Calculated properties

HN(CH₃)₂ on the (111) surface of platinum by optB88-vdW//rev-vdW-DF2 (remark: the same calculation in rev-vdW-DF2 missed its lab check) -> adsorption energy ΔE_ads (exothermic negative) -1.53 eV, formation energy relative to CH₄(g), NH₃(g) and H₂(g) 0.35 eV
acetic acid adsorbed on β-Si3N4(0001) with 6.0 Cl and 6.0 NH per nm², intact molecule, surface coverage 0.67 nm^-2 by HSE06-D3//r²SCAN+rVV10 (remark: not checked against measurements) -> adsorbate binding energy Eb (more negative = stronger binding) -0.29 eV
HBr adsorbed on α-cristobalite SiO2(101) with 4.9 Cl per nm², coverage 0.61 per nm², intact by rev-vdW-DF2//r²SCAN+rVV10 (remark: not checked against measurements) -> adsorbate binding energy Eb (more negative = stronger binding) -0.14 eV
NH₃* on CN-precovered Ir(111), 6.8 CN nm⁻², surface cell area 1.03 nm² by r²SCAN+rVV10//rev-vdW-DF2 (remark: the same calculation in rev-vdW-DF2 missed its lab check on clean surfaces; the search may have missed a lower arrangement of the layer) -> adsorption energy ΔE_ads (exothermic negative) -2.27 eV, shift in adsorption energy vs. the clean surface (positive if weaker) -0.80 eV
SiH2(NHtBu)2 adsorbed on bare GaAs(110), intact molecule, surface coverage 0.55 nm^-2 by RPBE-D3//r²SCAN+rVV10 (remark: the same calculation in r2SCAN+rVV10 missed its lab check) -> adsorbate binding energy Eb (more negative = stronger binding) -0.95 eV
GaMe3 adsorbed on bare α-Al2O3(1-102), intact molecule, surface coverage 0.82 nm^-2 by rev-vdW-DF2//r²SCAN+rVV10 (remark: not checked against measurements) -> adsorbate binding energy Eb (more negative = stronger binding) -1.49 eV
acetylacetone (enol) adsorbed on AlN(0001), with OH on three in four of the top Al atoms and H2O on the rest, intact molecule, surface coverage 1.00 nm^-2 by ωB97M-V//r²SCAN+rVV10 (remark: not checked against measurements; the slab has an unscreened polarization field; the surface is metastable, as it has a lower form) -> adsorbate binding energy Eb (more negative = stronger binding) -0.69 eV
SiBr₂I₂ adsorbed on the Si-terminated Mo₅Si₃(110) surface by r²SCAN+rVV10//rev-vdW-DF2 (remark: the same calculation in rev-vdW-DF2 missed its lab check) -> adsorption energy ΔE_ads (exothermic negative) -2.42 eV, energy of formation from HBr(g), SiH₄(g), HI(g) and H₂(g) -5.35 eV
SF₆ on amorphous HfO₂ with fluorine at 6.7 per nm², intact molecule, surface coverage 0.84 nm^-2 by RPBE-D3//r²SCAN+rVV10 (remark: not checked against measurements; one small patch, and a learned potential made the glass; the surface is metastable, as it has a lower form) -> adsorbate binding energy Eb (more negative = stronger binding) -0.33 eV
AlH₃* on Al₃Ta(110) (Al-terminated) with 17.9 Ta per nm² pre-adsorbed, surface cell area 1.4 nm² by rev-vdW-DF2 (remark: this method missed its lab check on clean surfaces; an adsorbed state may be short-lived) -> adsorption energy ΔE_ads (exothermic negative) -3.89 eV, shift in adsorption energy vs. the clean surface (positive if weaker) -1.74 eV
BCl₃ on a GaN(101̄0) slab terminated by one NH₂ per top Ga atom and one H per top N atom, intact molecule, surface coverage 1.01 nm^-2 by rev-vdW-DF2//r²SCAN+rVV10 (remark: not checked against measurements) -> adsorbate binding energy Eb (more negative = stronger binding) -1.76 eV
NO on 2×1-reconstructed Si₀.₅Ge₀.₅(100) with both atoms of each dimer capped by one Cl, intact molecule, surface coverage 0.82 nm^-2 by RPBE-D3//r²SCAN+rVV10 (remark: not checked against measurements; the gap nearly closes, so it's sensitive to the cell and method; one random arrangement of the alloy; at best metastable, as a reacted form is lower in r2SCAN+rVV10) -> adsorbate binding energy Eb (more negative = stronger binding) -0.07 eV
HfCp2Cl2 adsorbed on Hf/N-terminated HfN(100) by optB88-vdW//rev-vdW-DF2 (remark: the same calculation in rev-vdW-DF2 missed its lab check) -> adsorption energy ΔE_ads (exothermic negative) -2.00 eV, ΔE_form (ref. Hf(s), CH₄(g), HCl(g), H₂(g)) 4.50 eV
HCl* on Mo₃Si(110) (Si-terminated) with 11.8 O per nm² pre-adsorbed, surface cell area 1.35 nm² by r²SCAN+rVV10//rev-vdW-DF2 (remark: the same calculation in rev-vdW-DF2 missed its lab check on clean surfaces; the surface itself rearranges; an adsorbed state may be short-lived; the layer has a lower arrangement that the search missed) -> adsorption energy ΔE_ads (exothermic negative) -0.50 eV, shift in adsorption energy vs. the clean surface (positive if weaker) -0.18 eV
AlEt3 adsorbed on bare MgO(100), intact molecule, surface coverage 0.71 nm^-2 by ωB97M-V//r²SCAN+rVV10 (remark: not checked against measurements; counts from the monomer, though the vapour can be largely dimers) -> adsorbate binding energy Eb (more negative = stronger binding) -2.11 eV
W(NtBu)2(NMe2)2 adsorbed on bare In0.5Ga0.5As(110), intact molecule, surface coverage 0.51 nm^-2 by ωB97M-V//r²SCAN+rVV10 (remark: the same calculation in r2SCAN+rVV10 missed its lab check; the alloy is an ordered stand-in) -> adsorbate binding energy Eb (more negative = stronger binding) -1.71 eV
ZnEt2 adsorbed on hydroxylated rutile SnO2(110), with 4.7 terminal OH and 4.7 bridging OH per nm², intact molecule, surface coverage 0.78 nm^-2 by rev-vdW-DF2//r²SCAN+rVV10 (remark: not checked against measurements; the gap nearly closes, so it's sensitive to the cell and method; depends on the slab's thickness; at best metastable, as a reacted form is lower in r2SCAN+rVV10) -> adsorbate binding energy Eb (more negative = stronger binding) -0.50 eV
(CH3)2NNH2 adsorbed on Mo(110) precovered with 1.1 PhMe per nm², surface cell area 1.75 nm² by RPBE//rev-vdW-DF2 (remark: the same calculation in rev-vdW-DF2 missed its lab check on clean surfaces) -> adsorption energy ΔE_ads (exothermic negative) -0.37 eV
C₂H₄ on a single free h-BN sheet, intact molecule, surface coverage 0.74 nm^-2 by HSE06-D3//r²SCAN+rVV10 (remark: not checked against measurements) -> adsorbate binding energy Eb (more negative = stronger binding) -0.21 eV
cyclopentadienyldicarbonylcobalt(I) on bare Ta(110), intact molecule, surface coverage 0.81 nm^-2 by rev-vdW-DF2 (remark: the same calculation in r2SCAN+rVV10 missed its lab check) -> adsorbate binding energy Eb (more negative = stronger binding) -5.82 eV
GeH₄ on the chlorinated rutile TiO₂(110) surface carrying 2.6 terminal and 2.6 bridging Cl atoms per nm², intact molecule, surface coverage 0.87 nm^-2 by HSE06-D3//r²SCAN+rVV10 (remark: not checked against measurements; depends on the slab's thickness; at best metastable, as a reacted form is lower in r2SCAN+rVV10) -> adsorbate binding energy Eb (more negative = stronger binding) -0.70 eV
Ti(CH3CH(CH3)O)4 adsorbed on Si-terminated C54-TiSi2(111) precovered with 7.7 Cl per nm², surface cell area 1.82 nm² by RPBE//rev-vdW-DF2 (remark: the same calculation in rev-vdW-DF2 missed its lab check on clean surfaces; the surface itself rearranges; an adsorbed state may be short-lived; may include a further rebuilding of the surface) -> adsorption energy ΔE_ads (exothermic negative) 0.35 eV
aniline adsorbed on 4H-SiC(000-1), with one H on each top C atom, intact molecule, surface coverage 1.02 nm^-2 by r²SCAN+rVV10 (remark: not checked against measurements) -> adsorbate binding energy Eb (more negative = stronger binding) -0.51 eV
adsorbed H₂ on the mixed Ni/Si-terminated (111) surface of NiSi with an ethylcyclopentadienyl (EtCp) precoverage of 1.9 per nm², surface cell area 1.54 nm² by r²SCAN+rVV10//rev-vdW-DF2 (remark: the same calculation in rev-vdW-DF2 missed its lab check on clean surfaces) -> adsorption energy ΔE_ads (exothermic negative) -0.08 eV
CH4 adsorbed on fluorinated rutile GeO2(110), with 5.6 terminal F and 5.6 bridging F per nm², coverage 0.93 per nm², intact by rev-vdW-DF2//r²SCAN+rVV10 (remark: not checked against measurements; depends on the slab's thickness) -> adsorbate binding energy Eb (more negative = stronger binding) -0.13 eV
F-precovered Ru(0001) (11.8 F per nm²) with adsorbed Si₂H₆, surface cell area 1.02 nm² by r²SCAN+rVV10//rev-vdW-DF2 (remark: the same calculation in rev-vdW-DF2 missed its lab check on clean surfaces; it may split as it lands) -> adsorption energy ΔE_ads (exothermic negative) -1.29 eV
B₂H₆ on the fully Si–Cl terminated Si(111) surface, intact molecule, surface coverage 0.87 nm^-2 by RPBE-D3//r²SCAN+rVV10 (remark: not checked against measurements) -> adsorbate binding energy Eb (more negative = stronger binding) -0.18 eV
SiCl4 adsorbed on Si-terminated tetragonal WSi2(112) precovered with 7.2 N per nm², 1.24 nm² cell by r²SCAN+rVV10//rev-vdW-DF2 (remark: the same calculation in rev-vdW-DF2 missed its lab check on clean surfaces; the surface itself rearranges) -> adsorption energy ΔE_ads (exothermic negative) -0.58 eV, shift in adsorption energy vs. the clean surface (positive if weaker) -0.15 eV
SiH₂I₂(ads) on the mixed Sc–Si termination of ScSi(010) (unit cell edges c < a < b) by r²SCAN+rVV10//rev-vdW-DF2 (remark: the same calculation in rev-vdW-DF2 missed its lab check; an adsorbate has partly split; some starts fell apart, so it may be short-lived) -> adsorption energy ΔE_ads (exothermic negative) -3.31 eV, formation energy relative to HI(g), SiH₄(g) and H₂(g) -4.71 eV
NO on bare h-La₂O₃(0001), intact molecule, surface coverage 0.83 nm^-2 by rev-vdW-DF2//r²SCAN+rVV10 (remark: not checked against measurements) -> adsorbate binding energy Eb (more negative = stronger binding) -0.37 eV
AlEt3 adsorbed on hydroxylated bixbyite In2O3(111), with 3.4 bridging OH per nm², intact molecule, surface coverage 0.56 nm^-2 by RPBE-D3//r²SCAN+rVV10 (remark: not checked against measurements; counts from the monomer, though the vapour can be largely dimers; at best metastable, as a reacted form is lower in r2SCAN+rVV10) -> adsorbate binding energy Eb (more negative = stronger binding) -1.70 eV
N₂O* on CH₂CHCH₂-precovered Rh(111), 3.0 CH₂CHCH₂ nm⁻², surface cell area 1.01 nm² by RPBE//rev-vdW-DF2 (remark: the same calculation in rev-vdW-DF2 missed its lab check on clean surfaces) -> adsorption energy ΔE_ads (exothermic negative) 0.44 eV, shift in adsorption energy vs. the clean surface (positive if weaker) 0.21 eV